First-principles data

At the r2SCAN meta-GGA level, an In atom (neighbours O at 2.03, 2.18, 2.19, 2.20, 2.23 and 2.28 Å; nearest metal Ga at 3.11 Å; 4.41 Å from the defect) at an O vacancy holding one H (charge 0; as H on metal; the missing O was bonded to 2 In and 1 Ga; nearest metals In at 2.0 Å, Zn at 2.2 Å, Zn at 2.6 Å, Zn at 2.7 Å and Ga at 2.9 Å) in amorphous InGaZnO4 (cooled at 270 K/ps) (remark: a learned potential made the glass; it may ionize in a larger cell) shows a s-projected atomic spin population (PAW sphere) of 0.004 electrons, a p-projected spin density integrated over the atomic PAW sphere of 0.002 electrons and a d contribution to the atomic spin moment inside the PAW sphere of 0.001 electrons.

At the LAK on r2SCAN geometries level, a Ga atom (neighbours O at 1.89, 1.90, 1.98, 2.02, 2.08 and 2.11 Å; nearest metal Ga at 2.94 Å; 4.27 Å from the defect) at an O vacancy (charge +1; the missing O was bonded to 4 Ga; nearest metals Ga at 1.7 Å, Ga at 2.1 Å, Ga at 2.2 Å, Ga at 2.3 Å and Ga at 3.3 Å) in amorphous Ga2O3 (remark: a learned potential made the glass; this form is never the stable one in HSE06) shows a s-projected atomic spin population (PAW sphere) of 0.003 electrons, a p-projected spin density integrated over the atomic PAW sphere of 0.003 electrons and a d contribution to the atomic spin moment inside the PAW sphere of 0.002 electrons.

According to LAK on r2SCAN geometries, a Zn atom (neighbours O at 1.87, 1.90 and 1.96 Å; nearest metal In at 2.80 Å; 2.21 Å from the defect) at an O vacancy holding one H (charge 0; as H on metal; the missing O was bonded to 2 Ga and 1 Zn; nearest metals In at 1.9 Å, Zn at 2.2 Å, Ga at 2.7 Å, In at 3.0 Å and Ga at 3.1 Å) in amorphous In-Ga-Zn oxide (In:Ga:Zn = 1:1:2) (remark: a learned potential made the glass; it may ionize in a larger cell; this form is never the stable one in HSE06) has a s-projected atomic spin population (PAW sphere) of 0.011 electrons, a p-projected spin density integrated over the atomic PAW sphere of 0.017 electrons and a d contribution to the atomic spin moment inside the PAW sphere of 0.013 electrons.

At the r2SCAN meta-GGA level, an In atom (neighbours O at 2.12, 2.12, 2.21 and 2.24 Å; nearest metal In at 3.13 Å; 2.05 Å from the defect) at an O vacancy (charge +1; the missing O was bonded to 3 In; nearest metals In at 1.9 Å, In at 2.1 Å, In at 2.7 Å, Zn at 3.0 Å and Zn at 3.3 Å) in amorphous oxide of In and Zn in the atomic ratio 1:1 (remark: a learned potential made the glass; this form is never the stable one in HSE06) shows a s-projected atomic spin population (PAW sphere) of 0.041 electrons, a p-projected spin density integrated over the atomic PAW sphere of 0.051 electrons and a d contribution to the atomic spin moment inside the PAW sphere of 0.010 electrons.

At the LAK on r2SCAN geometries level, a Zn atom (neighbours O at 1.99, 1.99, 2.07, 2.14 and 2.31 Å; H at 1.80 Å; nearest metal Zn at 2.50 Å; 1.8 Å from the defect) at interstitial H (charge 0; as H on metal; nearest metals Zn at 1.8 Å, Zn at 1.8 Å, Zn at 1.8 Å, In at 2.9 Å and Zn at 3.3 Å) in amorphous multicomponent oxide with In, Ga and Zn cations in a mole ratio of 5:1:6 (remark: a learned potential made the glass; the structure isn't a minimum in HSE06; this form is never the stable one in HSE06) shows a s-projected atomic spin population (PAW sphere) of -0.007 electrons, a p-projected spin density integrated over the atomic PAW sphere of -0.006 electrons and a d contribution to the atomic spin moment inside the PAW sphere of 0.050 electrons.

At the LAK on r2SCAN geometries level, a Ga atom (neighbours O at 1.83, 1.85, 1.86 and 1.92 Å; nearest metal Zn at 3.08 Å; 4.72 Å from the defect) at an O vacancy (charge +1; the missing O was bonded to 2 In and 1 Ga; nearest metals In at 1.6 Å, In at 2.3 Å, Ga at 2.8 Å, Zn at 3.3 Å and Ga at 3.4 Å) in amorphous multicomponent oxide with In, Ga and Zn cations in a mole ratio of 1:3:2 (remark: a learned potential made the glass; this form is never the stable one in HSE06) shows a s-projected atomic spin population (PAW sphere) of 0.002 electrons, a p-projected spin density integrated over the atomic PAW sphere of 0.002 electrons and a d contribution to the atomic spin moment inside the PAW sphere of 0.001 electrons.

At the HSE06 on r2SCAN geometries level, an O atom (neighbours Ga at 1.89 Å (which has 4 O), Zn at 1.96 Å (4 O), Zn at 2.00 Å (4 O), Zn at 2.14 Å (4 O); 2.67 Å from the defect) at an O vacancy (charge +1; the missing O was bonded to 4 Zn; nearest metals Zn at 1.9 Å, Zn at 2.0 Å, Zn at 2.3 Å, Zn at 2.5 Å and Zn at 2.6 Å) in amorphous multicomponent oxide with In, Ga and Zn cations in a mole ratio of 1:3:6 (remark: a learned potential made the glass; it may ionize in a larger cell; this form is never the stable one in HSE06) shows a s-projected atomic spin population (PAW sphere) of 0.007 electrons and a p-projected spin density integrated over the atomic PAW sphere of 0.026 electrons.

At the HSE06 on r2SCAN geometries level, an H atom (neighbours Zn at 1.79 Å (which has 4 O), Zn at 1.97 Å (4 O), In at 2.18 Å (5 O); nearest O at 2.37 and 2.52 Å) at interstitial H (charge 0; as H on metal; nearest metals Zn at 1.8 Å, Zn at 2.0 Å, In at 2.2 Å, Zn at 3.1 Å and Zn at 3.1 Å) in amorphous oxide of In and Zn in the atomic ratio 1:2 (remark: a learned potential made the glass; the structure isn't a minimum in HSE06; this form is never the stable one in HSE06) shows a s-projected atomic spin population (PAW sphere) of 0.195 electrons.

According to LAK on r2SCAN geometries, an In atom (neighbours O at 2.09, 2.11, 2.15, 2.17 and 2.34 Å; nearest metal Ga at 3.04 Å; 4.82 Å from the defect) at an O vacancy (charge +1; the missing O was bonded to 1 In, 1 Ga and 1 Zn; nearest metals Ga at 2.0 Å, Zn at 2.0 Å, In at 2.9 Å, Ga at 3.1 Å and Ga at 3.2 Å) in amorphous multicomponent oxide with In, Ga and Zn cations in a mole ratio of 1:2:1 (remark: a learned potential made the glass; this form is never the stable one in HSE06) has a s-projected atomic spin population (PAW sphere) of 0.003 electrons, a p-projected spin density integrated over the atomic PAW sphere of 0.000 electrons and a d contribution to the atomic spin moment inside the PAW sphere of 0.000 electrons.

According to LAK on r2SCAN geometries, a Zn atom (neighbours O at 1.94, 1.95, 2.05, 2.28 and 2.28 Å; nearest metal Zn at 2.76 Å; 4.37 Å from the defect) at an O vacancy (charge +1; the missing O was bonded to 2 Ga and 1 Zn; nearest metals Ga at 1.6 Å, Zn at 2.6 Å, Ga at 2.7 Å, Ga at 3.1 Å and Zn at 3.2 Å) in amorphous oxide of Ga and Zn in the atomic ratio 1:1 (remark: a learned potential made the glass; this form is never the stable one in HSE06) has a s-projected atomic spin population (PAW sphere) of 0.003 electrons, a p-projected spin density integrated over the atomic PAW sphere of 0.002 electrons and a d contribution to the atomic spin moment inside the PAW sphere of 0.001 electrons.

At the LAK on r2SCAN geometries level, an H atom (no metal; nearest O at 2.31 and 2.46 Å) with the most spin in its sphere at an O vacancy holding two H (charge +1; as unbonded H and H on metal; the missing O was bonded to 3 Ga; nearest metals Ga at 1.7 Å, Ga at 2.1 Å, Ga at 2.5 Å, Ga at 3.0 Å and Ga at 3.4 Å) in amorphous oxide of Ga and Zn in the atomic ratio 5:1 (remark: a learned potential made the glass; this form is never the stable one in HSE06) shows a s-projected atomic spin population (PAW sphere) of 0.338 electrons.

At the r2SCAN meta-GGA level, an O atom (neighbours Ga at 1.77 Å (which has 3 O), Ga at 1.79 Å (4 O); 3.15 Å from the defect) at an O vacancy (charge +1; the missing O was bonded to 1 In and 2 Ga; nearest metals Ga at 1.5 Å, Ga at 2.0 Å, In at 2.5 Å, Ga at 3.3 Å and Ga at 3.6 Å) in amorphous In-Ga oxide (In:Ga = 1:5) (remark: a learned potential made the glass; this form is never the stable one in HSE06) shows a s-projected atomic spin population (PAW sphere) of 0.003 electrons and a p-projected spin density integrated over the atomic PAW sphere of 0.056 electrons.

According to LAK on r2SCAN geometries, a Zn atom (neighbours O at 1.98, 2.00, 2.02 and 2.04 Å; H at 1.77 Å; nearest metal Zn at 3.00 Å; 1.77 Å from the defect) at an O vacancy holding two H (charge +1; as two H on metals; the missing O was bonded to 4 Zn; nearest metals Zn at 1.7 Å, Zn at 2.0 Å, Zn at 2.5 Å, Zn at 3.2 Å and Zn at 3.5 Å) in amorphous In-Zn oxide (In:Zn = 1:3) (remark: a learned potential made the glass; the structure isn't a minimum in HSE06; this form is never the stable one in HSE06) has a s-projected atomic spin population (PAW sphere) of -0.011 electrons, a p-projected spin density integrated over the atomic PAW sphere of -0.011 electrons and a d contribution to the atomic spin moment inside the PAW sphere of 0.084 electrons.

At the r2SCAN meta-GGA level, an O atom (neighbours Ga at 1.87 Å (which has 3 O), Zn at 2.01 Å (4 O), In at 2.22 Å (5 O), Ga at 2.23 Å (5 O); 2.87 Å from the defect) at an O vacancy (charge +1; the missing O was bonded to 2 Ga and 1 Zn; nearest metals Ga at 1.7 Å, Zn at 2.0 Å, Ga at 2.3 Å, Zn at 3.0 Å and In at 3.1 Å) in amorphous multicomponent oxide with In, Ga and Zn cations in a mole ratio of 2:1:2 (remark: a learned potential made the glass; it may ionize in a larger cell; this form is never the stable one in HSE06) shows a s-projected atomic spin population (PAW sphere) of 0.008 electrons and a p-projected spin density integrated over the atomic PAW sphere of 0.042 electrons.

At the HSE06 on r2SCAN geometries level, a Ga atom (neighbours O at 1.87, 1.88, 1.89, 1.99 and 2.12 Å; nearest metal Zn at 2.88 Å; 2.62 Å from the defect) at interstitial H (charge 0; as H on metal; nearest metals Zn at 2.0 Å, Ga at 2.1 Å, Ga at 2.6 Å, Ga at 2.9 Å and Ga at 3.2 Å) in amorphous In-Ga-Zn oxide (In:Ga:Zn = 1:4:1) (remark: a learned potential made the glass; this form is never the stable one in HSE06) shows a s-projected atomic spin population (PAW sphere) of -0.002 electrons, a p-projected spin density integrated over the atomic PAW sphere of -0.003 electrons and a d contribution to the atomic spin moment inside the PAW sphere of 0.000 electrons.

According to r2SCAN meta-GGA, an H atom (neighbours Ga at 1.56 Å (which has 3 O), Zn at 1.95 Å (4 O); nearest O at 2.40 and 2.62 Å) at an O vacancy holding one H (charge 0; as H on metal; the missing O was bonded to 2 Ga and 1 Zn; nearest metals Zn at 1.6 Å, Ga at 1.9 Å, Ga at 2.2 Å, Zn at 3.3 Å and Zn at 3.6 Å) in amorphous oxide of Ga and Zn in the atomic ratio 2:1 (remark: a learned potential made the glass; this form is never the stable one in HSE06) has a s-projected atomic spin population (PAW sphere) of 0.002 electrons.

According to HSE06 on r2SCAN geometries, a Ga atom (neighbours O at 1.88, 1.90, 1.94 and 2.13 Å; nearest metal In at 3.00 Å; 1.93 Å from the defect) at an O vacancy (charge +1; the missing O was bonded to 1 In and 2 Ga; nearest metals Ga at 1.5 Å, Ga at 1.9 Å, In at 2.4 Å, Ga at 3.5 Å and Ga at 3.5 Å) in amorphous In-Ga oxide (In:Ga = 1:2) (remark: a learned potential made the glass; this form is never the stable one in HSE06) has a s-projected atomic spin population (PAW sphere) of 0.027 electrons, a p-projected spin density integrated over the atomic PAW sphere of 0.044 electrons and a d contribution to the atomic spin moment inside the PAW sphere of 0.013 electrons.

At the LAK on r2SCAN geometries level, an O atom (neighbours Zn at 1.87 Å (which has 3 O), Zn at 1.97 Å (4 O), In at 2.14 Å (6 O); 3.0 Å from the defect) at an O vacancy (charge +1; the missing O was bonded to 1 In, 1 Ga and 2 Zn; nearest metals Ga at 2.0 Å, Zn at 2.1 Å, Zn at 2.3 Å, In at 2.6 Å and Ga at 3.3 Å) in amorphous multicomponent oxide with In, Ga and Zn cations in a mole ratio of 3:1:2 (remark: a learned potential made the glass; this form is never the stable one in HSE06) shows a s-projected atomic spin population (PAW sphere) of 0.002 electrons and a p-projected spin density integrated over the atomic PAW sphere of 0.031 electrons.

At the LAK on r2SCAN geometries level, a Ga atom (neighbours O at 1.83, 1.91 and 1.93 Å; nearest metal Ga at 3.02 Å; 2.03 Å from the defect) with the most spin in its sphere at an O vacancy holding one H (charge 0; as H on metal; the missing O was bonded to 1 Ga and 3 Zn; nearest metals Ga at 2.0 Å, Zn at 2.0 Å, Zn at 2.3 Å, Zn at 2.6 Å and Ga at 3.5 Å) in amorphous oxide of Ga and Zn in the atomic ratio 1:2 (remark: a learned potential made the glass; this form is never the stable one in HSE06) shows a s-projected atomic spin population (PAW sphere) of 0.164 electrons, a p-projected spin density integrated over the atomic PAW sphere of 0.112 electrons and a d contribution to the atomic spin moment inside the PAW sphere of 0.002 electrons.

According to LAK on r2SCAN geometries, an In atom (neighbours O at 2.08, 2.14, 2.15, 2.16, 2.19 and 2.54 Å; nearest metal In at 3.07 Å; 5.44 Å from the defect) at an O vacancy (charge +1; the missing O was bonded to 4 In; nearest metals In at 2.0 Å, In at 2.3 Å, In at 2.4 Å, In at 2.8 Å and Zn at 3.7 Å) in amorphous oxide of In and Zn in the atomic ratio 2:1 (remark: a learned potential made the glass; the structure isn't a minimum in HSE06; it may ionize in a larger cell; this form is never the stable one in HSE06) has a s-projected atomic spin population (PAW sphere) of 0.002 electrons, a p-projected spin density integrated over the atomic PAW sphere of 0.001 electrons and a d contribution to the atomic spin moment inside the PAW sphere of 0.001 electrons.

According to LAK on r2SCAN geometries, an H atom (neighbours Zn at 1.67 Å (which has 3 O), In at 1.83 Å (4 O); nearest O at 2.32 and 2.72 Å) at an O vacancy holding one H (charge 0; as H on metal; the missing O was bonded to 3 In and 1 Zn; nearest metals Ga at 1.7 Å, In at 1.8 Å, In at 2.3 Å, Zn at 2.9 Å and In at 3.6 Å) in amorphous multicomponent oxide with In, Ga and Zn cations in a mole ratio of 2:1:1 (remark: a learned potential made the glass; this form is never the stable one in HSE06) has a s-projected atomic spin population (PAW sphere) of 0.002 electrons.

According to HSE06 on r2SCAN geometries, an O atom (neighbours Ga at 1.90 Å (which has 4 O), Zn at 2.03 Å (4 O), Ga at 2.03 Å (5 O), In at 2.19 Å (5 O); 2.37 Å from the defect) at an O vacancy (charge +1; the missing O was bonded to 1 In and 2 Ga; nearest metals Ga at 1.8 Å, In at 2.1 Å, Ga at 2.6 Å, Ga at 3.4 Å and Ga at 3.7 Å) in amorphous multicomponent oxide with In, Ga and Zn cations in a mole ratio of 2:3:1 (remark: a learned potential made the glass; this form is never the stable one in HSE06) has a s-projected atomic spin population (PAW sphere) of 0.010 electrons and a p-projected spin density integrated over the atomic PAW sphere of 0.035 electrons.